DFT results

When MnAlO3 [P-1] is calculated with r2SCAN+U, the V/N is 9.4 A^3/atom.